First-principles data

[r²SCAN] MnP-type NiSi(010) / about 5 Å of melt-quenched TaN / MnP-type NiSi(010) junction, small samples, N = 3, lowest-energy one taken, film stack named from the bottom layer upward, close-packed directions parallel (remark: a learned potential made the glass; the film has reacted with the leads): net Bader charge per unit area of the lower NiSi = -1.2 e/nm², Bader charge transfer per unit area, TaN (positive when the TaN donates electrons) = 2.1 e/nm², net charge per unit area of the upper NiSi from Bader analysis = -1.0 e/nm²